rhombohedral BaAgZn2 (R3m, no. 160) / DFT (PBEsol) (remark: without LO-TO splitting) / highest zone-center phonon 181 cm⁻¹
Sc6BiAs2Se3 (C2/m) / DFT (r2SCAN) / density of states within about 0.4 eV of the Fermi level 0.450 states/eV per atom